Computed values

[TASK] PbPtPdYb (P4/mmm), 3/3 superlattice: near-Fermi-level density of states (DOS, window half-width ≈ 0.4 eV) = 0.413 states/eV per atom
[PBEsol+SOC] ordered Co2FeAl0.5Ga0.5 (P4/mmm), 1/1 superlattice: near-Fermi-level density of states (DOS, window half-width ≈ 0.4 eV) = 0.504 states/eV per atom, highest spin magnetic moment among all atomic sites = 2.726 Bohr magnetons, maximum on-site orbital magnetic moment (absolute value) = 0.051 Bohr magnetons